Calculations on Be2Cd2SnPb3As8 (#5) with PET-OMAD-S (machine-learned potential) yield an average volume per atom of 25.7 A^3/atom.
Calculations on MgZn2WN4 (100) (#121) (7.0 Å thin film) with HISS yield a conduction band minimum below the vacuum level of 5.41 eV.
Calculations on the (100) surface of RhPd8 (I4/mmm) (8.2 Å film) with PET-OMat-S (machine-learned potential) yield a γ_surf of 1.54 J/m2.
With LDA, we obtain for BiTeSe4 (#2) a wavenumber of the lowest-lying optical phonon at the Brillouin zone centre (negative if imaginary) of 47.66 1/cm.
Calculations on the V_O (q = 0) defect in ScCu2O4 (#88) (28-atom supercell, elemental reference states) with PBEsol (remark: doubtful) yield a formation energy of 1.89 eV.
With r²SCAN+D3(BJ)+SOC, we obtain for a neutral S interstitial in Sn5S6Se4 (P-3m1) (45-atom cell, from the pure elements) (remark: doubtful: it includes the strain energy of another functional's geometry) a formation energy of 1.07 eV.
With PBEsol+DMFT, we obtain for MnIr3 (#194) (remark: not the ground state) a largest long-lived d-shell local moment in the paramagnetic state of 1.663 μ_B, a max. d-shell μ_inst of 2.631 μ_B and an effective mass enhancement of 2.103.
Calculations on the V_Ga (q = 0) defect in GaSi3C3N (#6) (32-atom supercell, elemental reference states) with PET-OMat-S+D3(BJ) (machine-learned potential) yield a formation energy of 5.53 eV.
With HSE06, we obtain for the Pb_Bi defect in Ti4MoBi (#12) (1 out of 6) (remark: doubtful: it includes the strain energy of another functional's geometry) a substitution energy of 0.27 eV.
With HSE06, we obtain for the (10-10) surface of Ti6SnSb2 (P-62m) (18.6 Å film) a computed electronic band gap of 0.00 eV.
Calculations on the Sb_Si defect in La4SiAs2Se (#10) (1 out of 4) with PBEsol yield a substitution energy of -1.41 eV.
With PBEsol, we obtain for BaCa (#166) a near-Fermi-level density of states (DOS, window half-width ≈ 0.4 eV) of 1.463 states/eV per atom.
Calculations on HfTiZr2O2 (#6) with BEEF-vdW yield an average volume per atom of 15.2 A^3/atom.
Calculations on Y5Ge3 (#193) with HISS yield a near-Fermi-level density of states (DOS, window half-width ≈ 0.4 eV) of 0.391 states/eV per atom.
Calculations on Pt2Cu5 (001) (#15) (6.8 Å thin film) with r²SCAN yield a work function of 4.73 eV.
With vdW-DF2, we obtain for Fe2P-type Pt2Ge (#189) an E_f of -0.20 eV atom⁻¹.
Calculations on the As_C defect (site 2 of 3) in GeSi5C5Sn (#143) (1 out of 30) with MACE-MPA-0 (machine-learned potential) yield a substitution energy of 0.71 eV.
With PBEsol, we obtain for TiSe2 (#227) an E_f of -1.11 eV atom⁻¹.
With PBEsol, we obtain for a (101) film of Sc2O (about 12 Å thick, with Lu for the outermost Sc) a near-Fermi-level density of states (DOS, window half-width ≈ 0.2 eV) of 0.935 states/eV per atom.
Calculations on the V_Fe (q = 0) defect (site 3 of 6) in Fe14CoSi (#65) (32-atom host supercell) with r²SCAN yield a near-Fermi-level density of states (DOS, window half-width ≈ 0.4 eV) of 0.588 states/eV per atom, a near-EF spin polarization of -44.08 %, a total spin magnetic moment of the cell of 74.73 μ_B and a largest on-site spin moment of 2.937 μ_B.
Calculations on Ba4SrAu5 (#123) with PBEsol yield a K0 of 40 GPa.
With PBEsol, we obtain for TiTa4Mo5 (110) (#123) (4.5 Å thin film) (remark: doubtful) a near-Fermi-level density of states (DOS, window half-width ≈ 0.2 eV) of 1.491 states/eV per atom.
Calculations on the Li_Na defect in NaBiF6 (#148) (1 out of 4) with PET-OMat-S (machine-learned potential) yield a substitution energy of 0.12 eV.
With HSE06, we obtain for neutral antisite Ti on the K sublattice (site 1 of 2) in K3TiTa2O9 (P-3m1) (30-atom host supercell, chemical potentials taken from the elemental phases) (remark: doubtful: it includes the strain energy of another functional's geometry) a formation energy of -5.62 eV.